First-principles data

We ran G0W0@ωB97X-D3(BJ)//ωB97X-D3(BJ) on gaseous AlH2(NH2) (name: amidodihydridoaluminium) (remark: not checked against measurements) and found that its binding energy of occupied level 2 counted down from the HOMO, degenerate levels counted once is 11.3 eV, its binding energy of occupied level 3 counted down from the HOMO, degenerate levels counted once is 12.7 eV, its binding energy of occupied level 4 counted down from the HOMO, degenerate levels counted once is 15.4 eV, its binding energy of occupied level 5 counted down from the HOMO, degenerate levels counted once is 16.6 eV and its binding energy of occupied level 6 counted down from the HOMO, degenerate levels counted once is 26.4 eV. When gaseous AlH2(NEtMe) (name: (ethylmethylamido)dihydridoaluminium) is calculated with G0W0@ωB97X-D3(BJ)//ωB97X-D3(BJ) (remark: not checked against measurements), the binding energy of occupied level 2 counted down from the HOMO, degenerate levels counted once is 11.2 eV, the binding energy of occupied level 3 counted down from the HOMO, degenerate levels counted once is 11.6 eV, the binding energy of occupied level 4 counted down from the HOMO, degenerate levels counted once is 12.5 eV, the binding energy of occupied level 5 counted down from the HOMO, degenerate levels counted once is 13.1 eV, the binding energy of occupied level 6 counted down from the HOMO, degenerate levels counted once is 13.4 eV and the binding energy of occupied level 7 counted down from the HOMO, degenerate levels counted once is 13.9 eV. We ran G0W0@ωB97X-D3(BJ)//ωB97X-D3(BJ) on gaseous ZnEt(NiPr2) (name: (diisopropylamido)(ethyl)zinc) (remark: not checked against measurements) and found that its binding energy of occupied level 2 counted down from the HOMO, degenerate levels counted once is 9.4 eV, its binding energy of occupied level 3 counted down from the HOMO, degenerate levels counted once is 10.9 eV, its binding energy of occupied level 4 counted down from the HOMO, degenerate levels counted once is 11.6 eV, its binding energy of occupied level 5 counted down from the HOMO, degenerate levels counted once is 12.1 eV, its binding energy of occupied level 6 counted down from the HOMO, degenerate levels counted once is 12.4 eV and its binding energy of occupied level 7 counted down from the HOMO, degenerate levels counted once is 12.5 eV.